PET-MAD-S 1.6 (machine-learned potential) gives TaNbMo2 (space group P2/m) (+1.2% uniaxial strain along [100]) a total energy per atom referenced to zero strain of 1.011 meV/atom and a uniaxial normal stress (compression negative) of 1.564 GPa.
LDA predicts that RuFe₃C₄ (space group R3, No. 146) (-2.25% biaxial (112̄0) strain at constant perpendicular cell length) has a total energy per atom referenced to zero strain of 14.58 meV/atom and an avg. in-plane stress (+ = tension) of -12.98 GPa.